First-principles data

crystal & symmetry & functional & heat of formation [eV/atom] \\
\hline
Gd$_2$Cu$_5$Ga$_{12}$ intermetallic & No. 139 & r2SCAN+rVV10 & -0.33 \\
barium bismuth nickel oxide (Ba$_2$Bi$_2$NiO$_6$) & No. 37 & r2SCAN+U & -1.91 \\